DFT results

When a sheet of SnTeSe is calculated with GGA-PBE, the mean distance to the nearest neighbour is 2.814 Å, the height between the outermost atoms is 3.600 Å, the lattice constant a is 6.945 Å, the lattice constant b is 12.02 Å, the mean distance from Te to its 3 nearest neighbours is 2.956 Å and the mean distance from Se to its 3 nearest neighbours is 2.769 Å. When an isolated sheet of monoclinic SnMoS₂Se₂ in Cm, monoclinic (layer count 1) is calculated with PBE+D3(BJ), the mean distance to the nearest neighbour is 2.499 Å, the height between the outermost atoms is 3.372 Å, the lattice constant a is 3.299 Å and the lattice constant b is 6.489 Å. When the (001) facet of cubic cobalt antimony sulfide (CoSbS) in P2₁3, cubic (11.7 Å thick) is calculated with GGA-PBE, the mean distance to the nearest neighbour is 2.319 Å, the distance between the film's outermost nuclei is 10.29 Å and the shortest distance between two atoms is 2.169 Å. When the (110) facet of CsCl-type CoTi (4.2 Å thick) is calculated with GGA-PBE, the mean distance to the nearest neighbour is 2.382 Å, the distance between the film's outermost nuclei is 2.133 Å and the shortest distance between two atoms is 2.382 Å. When the (0001) facet of hexagonal Ni₃Sn in P6₃/mmc, hexagonal (8.4 Å thick) is calculated with GGA-PBEsol, the mean distance to the nearest neighbour is 2.510 Å, the distance between the film's outermost nuclei is 6.633 Å and the shortest distance between two atoms is 2.479 Å. When the (112̄0) facet of rhombohedral LaAgO₂ in R3̄m, rhombohedral (5.7 Å thick) is calculated with GGA-PBEsol, the mean distance to the nearest neighbour is 2.078 Å, the distance between the film's outermost nuclei is 3.603 Å and the shortest distance between two atoms is 2.005 Å. When the (112̄0) facet of rhombohedral Mg₃ZnS₄ in R3̄m, rhombohedral (3.6 Å thick) is calculated with GGA-PBEsol, the mean distance to the nearest neighbour is 2.391 Å, the distance between the film's outermost nuclei is 2.253 Å and the shortest distance between two atoms is 2.316 Å. When the (11-20) surface of InBi in P63/mmc (8.7 Å film) is calculated with GGA-PBE, the mean distance to the nearest neighbour is 3.153 Å, the distance between the film's outermost nuclei is 7.795 Å and the shortest distance between two atoms is 3.137 Å. We ran rev-vdW-DF2 on an isolated sheet of hexagonal silicon carbide (SiC) in P6̄m2, hexagonal (N = 4 layers) and found that its mean distance to the nearest neighbour is 1.788 Å, its height between the outermost atoms is 10.01 Å and its mean spacing of the layers is 3.332 Å. We ran GGA-PBE on the (111) facet of CaF2-type cobalt disilicide (12.4 Å thick) and found that its mean distance to the nearest neighbour is 2.300 Å, its distance between the film's outermost nuclei is 10.56 Å and its shortest distance between two atoms is 2.287 Å. When the (110) facet of tetragonal HfTaC₂ in P4/mmm, tetragonal (4.5 Å thick) is calculated with GGA-PBEsol, the mean distance to the nearest neighbour is 2.191 Å, the distance between the film's outermost nuclei is 2.291 Å and the shortest distance between two atoms is 2.131 Å. We ran GGA-PBEsol on the (110) facet of beta-yttrium pyrosilicate (16.1 Å thick) and found that its mean distance to the nearest neighbour is 1.739 Å, its distance between the film's outermost nuclei is 15.01 Å and its shortest distance between two atoms is 1.619 Å. We ran GGA-PBE on a sheet of Al7GaTe2Se2S4 and found that its mean distance to the nearest neighbour is 2.395 Å, its height between the outermost atoms is 5.133 Å, its lattice constant a is 7.550 Å, its lattice constant b is 13.00 Å, its mean distance from Al to its 4 nearest neighbours is 2.478 Å and its mean distance from Ga to its 4 nearest neighbours is 2.554 Å. When the (10-10) surface of Co2NiSi6 in P-3m1 (13.0 Å film) is calculated with DFT-LDA, the mean distance to the nearest neighbour is 2.263 Å, the distance between the film's outermost nuclei is 11.75 Å and the shortest distance between two atoms is 2.234 Å. We ran GGA-PBEsol on the (100) facet of orthorhombic antimony(III) telluride (Sb₂Te₃) in Immm, orthorhombic (8.6 Å thick) (remark: doubtful: the cells may differ in a second way, such as a distortion that only some of them made, so their differences needn't come from the stated change) and found that its mean distance to the nearest neighbour is 2.936 Å, its distance between the film's outermost nuclei is 7.304 Å and its shortest distance between two atoms is 2.801 Å. When the (112̄0) facet of trigonal NbSi₂C₃ in P3m1, trigonal (4.7 Å thick) is calculated with GGA-PBEsol, the mean distance to the nearest neighbour is 1.860 Å, the distance between the film's outermost nuclei is 3.291 Å and the shortest distance between two atoms is 1.802 Å.